| Compound | Space group | System | experimental value | Functional | Phonon-limited resistivity at 300 K [μΩ cm] |
|---|---|---|---|---|---|
| InMg2Y3 | P-3m1 | - | - | PBEsol | 56.5 |
| NbAl5 | Cm | - | - | PBEsol | 15.4 |
| Al2BaPtSi | I4mm | - | - | r2SCAN | 23.3 |
| GaSc2Si2 | P4/mbm | - | - | PBEsol | 26.2 |
| HfZrSi | P63/mmc | - | - | PBEsol | 30.2 |
| body-centered cubic Mo | - | -0.8% biaxial strain in the (111) plane | unstrained Mo (bcc, Im-3m): resistivity 5.2 μΩ cm (273 K) | r2SCAN | 5.2 |
| GaNiPtSc | P-6m2 | - | - | r2SCAN | 28.8 |
| AgNb3Ru4 | I4/mmm | on the lattice of Nb3Ru4Cu | - | r2SCAN | 38.5 |
| ordered TiNiCuIn0.5Al0.5 | P-4m2 | on the lattice of Ti2Pt2Cu2InAl | - | PBEsol | 54.6 |
| AgBaSi3 | I4mm | - | - | PBEsol | 17.3 |
| MoNbPdZr | F-43m | - | - | PBEsol | 26.7 |
| Mo2TaTi | F-43m | - | - | r2SCAN | 13.4 |